BaSrSn (F-43m); PET-MAD-S 1.6+D3(BJ) (machine-learned potential) (remark: without LO-TO splitting); ω_max(Γ) 102 1/cm
InGa4P2As3 (R3m), at 2 GPa; r²SCAN (remark: without LO-TO splitting); ω_max(Γ) 385 1/cm
platinous sulfide (PtS) (P4_2/m), -3% [110] uniaxial strain; PBEsol (remark: without LO-TO splitting); ω_max(Γ) 448 1/cm
GeBi4Te7 (P-3m1), -2.4% axial strain along [11-20] at fixed cross-section; GFN1-xTB (tight binding) (remark: without LO-TO splitting); ω_max(Γ) 199 1/cm
ZnBeGe2As4 (I-4); PBEsol (remark: without LO-TO splitting); ω_max(Γ) 517 1/cm
InZr2N (P6_3/mmc), -1.5% equibiaxial strain in (0001); PBEsol (remark: without LO-TO splitting); ω_max(Γ) 545 1/cm
LiSb3O4Cl2 (Amm2); PBEsol (remark: without LO-TO splitting); ω_max(Γ) 560 1/cm
2H-gold, +0.5% [11-20] uniaxial strain; HSE12s (remark: doubtful: the k-mesh, or the interpolation on it, may be too coarse; without LO-TO splitting); ω_max(Γ) 142 1/cm